Ru3Ta2Hf in P4/mmm | r²SCAN | mean Bader charge on hafnium atoms: 1.55 e | mean Bader charge on tantalum atoms: 1.20 e | mean Bader charge on ruthenium atoms: -1.32 e
InPd4Ti5 in Pmmm | r²SCAN | mean Bader charge on titanium atoms: 1.20 e | mean Bader charge on palladium atoms: -1.30 e | mean Bader charge on indium atoms: -0.78 e
Zn3Au2Ca2 in C2/m | r²SCAN | mean Bader charge on calcium atoms: 1.39 e | mean Bader charge on gold atoms: -1.32 e | mean Bader charge on zinc atoms: -0.05 e
In3Ir2Ba in Cmcm | r²SCAN | mean Bader charge on barium atoms: 1.23 e | mean Bader charge on iridium atoms: -1.12 e | mean Bader charge on indium atoms: 0.33 e
SnCuEr3S7 in P63 | r²SCAN | mean Bader charge on erbium atoms: 2.00 e | mean Bader charge on copper atoms: 0.38 e | mean Bader charge on tin atoms: 1.62 e | mean Bader charge on sulfur atoms: -1.14 e
Ir2Hf3Si3 in Cmcm | r²SCAN | mean Bader charge on hafnium atoms: 1.57 e | mean Bader charge on iridium atoms: -1.97 e | mean Bader charge on silicon atoms: -0.25 e
BiPb2NaCl8 in P2/m | r²SCAN+rVV10 | mean Bader charge on sodium atoms: 0.89 e | mean Bader charge on lead atoms: 1.35 e | mean Bader charge on bismuth atoms: 1.78 e | mean Bader charge on chlorine atoms: -0.67 e
Nb2Ba4O9 in P63/m | r²SCAN | mean Bader charge on barium atoms: 1.60 e | mean Bader charge on niobium atoms: 2.77 e | mean Bader charge on oxygen atoms: -1.33 e
ScInO3 in R-3 | r²SCAN | mean Bader charge on scandium atoms: 2.10 e | mean Bader charge on indium atoms: 1.95 e | mean Bader charge on oxygen atoms: -1.35 e
InMnAu2 in Fm-3m | r²SCAN | mean Bader charge on gold atoms: -0.86 e | mean Bader charge on manganese atoms: 0.97 e | mean Bader charge on indium atoms: 0.75 e
C17H13AgClN3O4S in P-1 | r²SCAN+rVV10 | mean Bader charge on chlorine atoms: -0.20 e
MoO2F2 in Cmcm | r²SCAN+rVV10 | mean Bader charge on molybdenum atoms: 2.96 e | mean Bader charge on oxygen atoms: -0.88 e | mean Bader charge on fluorine atoms: -0.59 e